Simulation summary

ZrHfCS in P6$_{3}$mc by rev-vdW-DF2 (remark: doubtful: it includes the strain energy of another functional's geometry) → formation energy per atom -1.56 eV/atom
lutetium arsenate in I4$_{1}$/amd by GGA-PBEsol → formation energy per atom -2.42 eV/atom
Pt5SnP in P4/mmm by r²SCAN → lattice constant a 3.955 Å, lattice constant c 7.111 Å, D$_{calc}$ 16.80 g cm⁻³, average nearest-neighbor distance 2.539 Å
Cu$_{2}$AgPS$_{4}$ in Pmn2$_{1}$ by HSE → volume 18.9 Å^3/atom
PbGe3 in R-3m by MACE-MPA-0 (machine-learned potential) → volume 27.7 Å^3/atom
MgYCu2 in P63/mmc by optB88-vdW (remark: doubtful: it includes the strain energy of another functional's geometry) → formation energy per atom -0.26 eV/atom
TlAlPAs in P3m1 by GGA-PBEsol → minimum optical phonon frequency ω$_{min}$ at the Γ point (imaginary modes negative) 29.04 cm^-1
ordered Hf$_{0.5}$Ti$_{0.5}$NiW in Imm2 by HSE → formation energy per atom 0.03 eV/atom
V-Nb compound V$_{4}$Nb$_{3}$ in I4/mmm by HSE (remark: without LO-TO splitting) → maximum zone-center phonon frequency (no LO-TO splitting) 267 cm^-1
CoAlSi in P4/nmm by HSE → volume 12.9 Å^3/atom
AuPSeS in P1 by r2SCAN+D3(BJ) (remark: doubtful: the gap is so narrow that the bands may be inverted) → hole effective mass (harmonic mean over directions) 0.704 m₀
Ge$_{3}$S$_{3}$Se$_{2}$Te in P3m1, using the Hf$_{3}$S$_{3}$Se$_{2}$Te cell parameters by optPBE-vdW → D(E) averaged from about 0.2 eV below to about 0.2 eV above E$_{F}$ 0.409 states/eV per atom